Computed values

PBEsol on r2SCAN+rVV10 geometries run on Pt(111)/wz-AlN(0001)/Pt(111) heterostructure under short-circuit conditions, 8 cation planes thick, fcc Pt strained to fit the film, abrupt single-domain model, with 1/3 H added for each outermost cation at its top interface, polarized toward the top interface (remark: not checked against measurements; an electrode reconstructed; an electrode reconstructed in the reference capacitor; includes any change in the interface's reconstruction) finished: energy change from the stoichiometric interface (relative to H2 at 0 K, uncorrected) = 0.05 eV per H added